Simulation summary

compound & theory & remark & result \\
\hline
CHCHCCHCH adsorbate on NiSi$_2$(111), Si-terminated & r2SCAN+rVV10//rev-vdW-DF2 & the same calculation in rev-vdW-DF2 missed its lab check & formation energy (against CH4(g) and H2(g)) 6.28 eV \\
gaseous Co(NH2)(CO)2 & r2SCAN-D4//ωB97X-D3(BJ) & the singlet is spin-contaminated, so the true gap may be twice this; a ground state's spin is unsure & energy of the singlet relative to the triplet -3.6 kJ/mol \\